Calculations on zinc-blende lithium iodide in F-43m with hybrid DFT (HSE06) yield a calculated band gap of 5.48 eV. When LiI (Fm-3m) is measured, the band gap is 6.0 eV.
Calculations on Li3AlSiO4(CO3) in P21/m with hybrid DFT (HSE06) yield a calculated band gap of 7.43 eV.